First-principles data

## methylated amorphous SiO2 (a model of SiOCH), with 2.8 Si-CH3 and 1.4 OH per nm², carrying the product of O-H* + Ru(EtCp)2 → O-Ru(EtCp)* + EtCpH, reaction Ru(EtCp)* + H2 → RuH(EtCp)* + H* (with that H on an atom that held the fragment), 1.45 nm² cell, gas at 10 Pa
transition-state theory on rev-vdW-DF2//r²SCAN+rVV10 results
remark: not checked against measurements; one patch of a glass that a learned potential made; the precursor's own reaction is doubtful; the product can fall back, so it assumes a further step that takes 1 s; the slab may have a lower form
log10 of the net turnover frequency in s⁻¹ at 150 °C, neglecting competing reactions: -17.4
log10 of the net turnover frequency in s⁻¹ at 250 °C, neglecting competing reactions: -16.0
log10 of the net turnover frequency in s⁻¹ at 350 °C, neglecting competing reactions: -15.1
log10 of the net turnover frequency in s⁻¹ at 450 °C, neglecting competing reactions: -14.4

## interstitial hydrogen in low-density amorphous InGaZnO4 (5.24 g/cm³), charge 0, with H bonded to Zn at 1.74 Å, Zn at 1.76 Å, and 2.39 Å from the nearest O
r²SCAN results
remark: a learned potential made the glass
Bader charge on H: -0.18 e